{"compound": "protonic defect bonded to O at the (010) 180° domain wall of ferroelectric orthorhombic HfO2 (space group Pca2₁)", "system": "with the tetragonal pattern reversed and the polar layers in register, which is locally Pbca, charge +1, defect at (0.25, 0.25, 0.25) of the non-polar parent's cell, 4-fold O site, one defect per 53 Å² of wall", "method": "r²SCAN+rVV10", "remark": "the proton changes its anion as the wall passes", "shortest bond of H (at its best place at the wall) [Å]": 1.03, "Bader charge of H (at its best place at the wall) [e]": 0.60, "shortest bond of H (in its preferred domain) [Å]": 1.02, "Bader charge of H (in its preferred domain) [e]": 0.60}
{"compound": "NH2/NH-terminated a-Si3N4 (4.3 NH2 nm⁻², 4.3 NH nm⁻²)", "system": "O atom (in O2; bonded to O, and to Si of the surface) of reacted O2 (split into O (on N) and O (on Si)), coverage 0.86 per nm²", "method": "HSE06 ΔSCF on r²SCAN+rVV10 geometries", "remark": "not checked against measurements; one small patch, and a learned potential made the glass; the surface is metastable, as it has a lower form; other products may be lower; less sure, as electrons probably drifted into a level that the hole pulls down", "core-level O 1s binding-energy shift (relative to O bonded to 2 H in gaseous H2O) [eV]": -5.35}
{"compound": "fluorinated m-ZrO2(-111) with 18.0 F/nm²", "system": "reaction Zr* + 4 F* + 2 PMe3(g) → Zr vacancy + ZrF4(PMe3)2(g) at a top Zr atom (originally bonded to already come out onto the surface, 6.4 Å from its site, and has 6 F), in a rebuilt form of the surface, 1.33 nm² cell", "method": "rev-vdW-DF2//r²SCAN+rVV10", "remark": "not checked against measurements; the surface has many rebuilt forms, and lower ones may exist; the surface is metastable, as it has a lower form", "overall reaction energy per atom removed [eV]": 0.60}
{"compound": "H2O on unpassivated MgO(100)", "system": "coverage 0.71 per nm², intact", "method": "r²SCAN+rVV10", "shortest bond from adsorbate O to surface Mg [Å]": 2.19, "shortest hydrogen bond (O-H···O, from the adsorbate's H to the acceptor) [Å]": 1.76, "largest change in O-H bond length on adsorption [Å]": 0.036}
{"compound": "elementary step CH3CH2CHCH2* + * → CH3CHCHCH2* + H* on Ru(0001)", "method": "rev-vdW-DF2", "remark": "this method missed its lab check", "activation barrier from the adsorbed reactant [eV]": 0.36, "energy of the transition state relative to the gas-phase reactant [eV]": -1.23}
{"compound": "gas-phase dissociative ionization e⁻ + Mo(OEt) → Mo + OEt⁺ (rearranged) + 2 e⁻", "method": "r²SCAN-D4//ωB97X-D3(BJ)", "remark": "not checked against measurements", "thermochemical threshold energy at 0 K [eV]": 9.34}
{"compound": "a single Pd adatom on one layer of pseudomorphic Pd on Cu(111)", "method": "transition-state theory on PBEsol", "remark": "not checked against measurements; the adatom is metastable, as it's lower once it enters or rearranges the surface; the added element's arrangement is assumed; the prefactor is assumed, and may be tenfold off", "rate per path of hopping in the easiest direction (25 °C) [s⁻¹]": 1.5e+11}
{"compound": "hydroxylated monoclinic HfO2(-111) surface (2.3 terminal OH/nm², 2.3 bridging OH/nm²)", "system": "surface O atom (bonded to 2 H and Hf; donating an H bond to O; 0.4 Å above the adsorbate-free surface's top heavy atom) beside reacted tBuCOOH (split into C5H9O2 (on Hf) and H (on O)), coverage 0.76 per nm²", "method": "r²SCAN+rVV10", "remark": "other products may be lower", "shortest bond length O-H [Å]": 0.97, "longest bond length O-H [Å]": 1.01, "bond length O-Hf [Å]": 2.29, "hydrogen-bond length from H to its acceptor (donated to O) [Å]": 1.66}